formula	system	theory	remark	result
native oxide of molybdenum, modeled as amorphous MoO₃ with 4.1 OH per nm²	reaction BuSH → SBu* + H* (by S-H scission; BuSH = butanethiol), lateral cell area 1.46 nm², under 10 Pa of gas	transition-state theory on rev-vdW-DF2//r²SCAN+rVV10	this method missed its lab check on sticking probabilities; an upper limit; from a constrained structure, not a true saddle; one patch of a glass that a learned potential made; with estimated vibrations	log10 of the rate constant from the adsorbed state in s⁻¹ at 250 °C 1.4
a-WO₃ surface (4.1 OH nm⁻²) representing the native oxide of tungsten	reaction O-H* + HfCl4 → O-HfCl3* + HCl at a full inhibitor layer of acetic acid (bound by AcOH + OH* → C2H3O2* + H2O; 3.4 per nm²), less one molecule per cell,, in-plane cell area 1.46 nm²	optB88-vdW//r²SCAN+rVV10	not checked against measurements; a structure isn't fully relaxed; one patch of a glass that a learned potential made	activation barrier relative to the adsorbed state 0.86 eV